[DFT-PBEsol] interstitial O atom in a symmetric Pt(111)/amorphous Al2O3/Pt(111) structure, in the electrode, 3.9 Å from interface 1, 9.9×10¹³ cm⁻² (remark: one site in one model; includes a wider rearrangement of the stack; another form of the defect shifts it differently; only its sign was checked against measurements): ΔΦB,n (> 0 when the effective work function increases) = 0.09 eV
[r2SCAN-D4//ωB97X-D3(BJ)] oxidative addition reaction [Ru(tmm)(CO)2] + SiH2Cl2 → [RuH(SiHCl2)(tmm)(CO)2] in the gas phase, tmm: trimethylenemethane (remark: the same calculation in ωB97M-V missed its lab check on transition metals' reaction enthalpies; a species has a lower, rearranged form; the bond is only partly broken in the product): enthalpy change from reactants to products at 298 K = -126.8 kJ mol⁻¹
[r2SCAN + T-matrix and Boltzmann transport] ZnInGaO4 [R3m], Al on In's site, ordered model, neutral, 1e20 defects/cm³ (remark: this method missed its lab check; the real, disordered material conducts heat much less well): average inverse relaxation time for phonon-defect scattering at 0.5 THz (mass term only) = 0.0087 ns⁻¹, average inverse relaxation time for phonon-defect scattering at 1 THz (mass term only) = 0.13 ns⁻¹, average inverse relaxation time for phonon-defect scattering at 1.5 THz (mass term only) = 0.64 ns⁻¹, average inverse relaxation time for phonon-defect scattering at 2 THz (mass term only) = 1.4 ns⁻¹, average inverse relaxation time for phonon-defect scattering at 3 THz (mass term only) = 12 ns⁻¹, average inverse relaxation time for phonon-defect scattering at 4 THz (mass term only) = 25 ns⁻¹
[r2SCAN with semicore states] amorphous In-Ga-Zn oxide (In:Ga:Zn = 1:1:4), In atom (bonded to 5 O at 2.09 to 2.19 Å), defect-free, quenched sample 3 (remark: such values missed their lab check, which had only other elements; a learned potential made the glass): ¹¹⁵In quadrupolar coupling constant C_Q = -145 MHz
[transition-state theory on optB88-vdW//r2SCAN+rVV10] clean W(110) surface, MoCl5 adsorbed on a full inhibitor layer of trichloro(propyl)silane (bound by Si(nPr)Cl3 → SiC3H7* + 3 Cl*; 1.3 per nm²), less one molecule per cell,, 1.48 nm² surface unit cell, gas-phase pressure of 10 Pa (remark: not checked against measurements; the inhibitors move aside, over an unknown barrier; with estimated vibrations): log₁₀ of the equilibrium fractional surface coverage of the undissociated molecule at 400 °C, reactions excluded = 0.0
[r2SCAN+rVV10] substrate-free HfO2 film 6 cation layers thick, cut parallel to the (001) plane of the monoclinic P21/c crystal, 2×1 cell, bare, doped with 1 Si for Hf per 53 Å² cell, dopants in the middle layers (remark: not checked against measurements): average ECN of Si = 4.9, mean Si–ligand bond length = 1.773 angstrom, mean QTAIM charge of Si = 3.20 e, avg. bond-vector change (far from dopants) = 0.05 angstrom
[LAK with a full core hole on r2SCAN geometries] amorphous indium-zinc oxide (1:3 In:Zn), mean spectrum of 8 random O atoms, no defects, quench #2, broadening = 1 eV, energy calibrated to expt. ZnO peak (remark: such values missed their lab check; a learned potential made the glass): O K-edge XANES onset energy at σ = 0.25 Mb = 531.67 eV, O K-edge XAS centroid (528–548 eV) = 538.48 eV, oxygen K-edge absorption peak energy (1st of 2 peaks) = 534.3 eV, absorption peak position E_peak at the O K edge (peak 2 of 2) = 537.6 eV
[ωB97M-V//ωB97X-D3(BJ)] the gas-phase ion-pair formation e⁻ + SnMe3(NSi2H6) → SnMe3⁺ + NSi2H6⁻ + e⁻ (remark: not checked against measurements): thermodynamic threshold (T = 0 K) = 7.10 eV